[r2SCAN+rVV10] GaSnON in Pca21, no. 29, at 600 K: cubic forces at classical thermal displacements percent of harmonic = 22, four phonon percent of heat carrying phonons scattering = 7, tunnelling percent of conductivity = 1
[r2SCAN+rVV10] Bi2AsS2 in C2/m, no. 12, at 600 K: cubic forces at classical thermal displacements percent of harmonic = 26, four phonon percent of heat carrying phonons scattering = 20, tunnelling percent of conductivity = 15
[DFT-r2SCAN] MgGe(PO4)2 in C2/m, at 600 K: cubic forces at classical thermal displacements percent of harmonic = 17, four phonon percent of heat carrying phonons scattering = 13, tunnelling percent of conductivity = 13
[DFT-r2SCAN] BaSi(PO4)2 in C2/m, no. 12, at 600 K: cubic forces at classical thermal displacements percent of harmonic = 17, four phonon percent of heat carrying phonons scattering = 17, tunnelling percent of conductivity = 20
[r2SCAN+rVV10] MgHg2S3 in Imm2, no. 44, at 300 K: cubic forces at classical thermal displacements percent of harmonic = 26, four phonon percent of heat carrying phonons scattering = 34, tunnelling percent of conductivity = 15
[DFT-r2SCAN] Zr3Si in P42/n, no. 86, at 600 K: cubic forces at classical thermal displacements percent of harmonic = 19, four phonon percent of heat carrying phonons scattering = 10, tunnelling percent of conductivity = 10
[DFT-r2SCAN] Na3BeAlSi2O8 in P21212, no. 18, at 600 K: cubic forces at classical thermal displacements percent of harmonic = 21, four phonon percent of heat carrying phonons scattering = 16, tunnelling percent of conductivity = 41
[r2SCAN+rVV10] ErAgTe2 in P-421m, at 300 K: cubic forces at classical thermal displacements percent of harmonic = 23, four phonon percent of heat carrying phonons scattering = 12, tunnelling percent of conductivity = 12
[r2SCAN+rVV10] Ba2GaSnAs in P21/m, no. 11, at 300 K: cubic forces at classical thermal displacements percent of harmonic = 22, four phonon percent of heat carrying phonons scattering = 9, tunnelling percent of conductivity = 4
[DFT-r2SCAN] Sm3WO6(BO3) in P63, no. 173, at 600 K: cubic forces at classical thermal displacements percent of harmonic = 20, four phonon percent of heat carrying phonons scattering = 10, tunnelling percent of conductivity = 33
[DFT-r2SCAN] Pb2TeO5 in C2/c, no. 15, at 300 K: cubic forces at classical thermal displacements percent of harmonic = 15, four phonon percent of heat carrying phonons scattering = 17, tunnelling percent of conductivity = 26
[DFT-r2SCAN] CaWO4 in I41/a, at 300 K: cubic forces at classical thermal displacements percent of harmonic = 14, four phonon percent of heat carrying phonons scattering = 5, tunnelling percent of conductivity = 12
[r2SCAN+rVV10] Rb3NaTh2S6 in C2/m, no. 12, at 600 K: cubic forces at classical thermal displacements percent of harmonic = 29, four phonon percent of heat carrying phonons scattering = 15, tunnelling percent of conductivity = 19
[r2SCAN+rVV10] MgHgSe2 in Pmn21, at 300 K: cubic forces at classical thermal displacements percent of harmonic = 26, four phonon percent of heat carrying phonons scattering = 38, tunnelling percent of conductivity = 14
[DFT-r2SCAN] Ca2NCl in R-3m, no. 166, at 300 K: cubic forces at classical thermal displacements percent of harmonic = 16, four phonon percent of heat carrying phonons scattering = 11, tunnelling percent of conductivity = 2
[r2SCAN+rVV10] BaO in P63/mmc, no. 194, at 300 K: cubic forces at classical thermal displacements percent of harmonic = 20, four phonon percent of heat carrying phonons scattering = 9, tunnelling percent of conductivity = 2